Calculated properties

We ran B3LYP-D4/C-PCM with 12 explicit outer waters on aqueous [CdF(H2O)5]⁺ (octahedral, singlet) and found that its average bond distance r(Cd–F) is 2.253 Å, its mean Cd–O(H2O) bond length is 2.358 Å, its number of hydrogen bonds accepted from the solute by outer-shell water molecules is 10 and its no. of H-bonds accepted from outer H₂O is 6.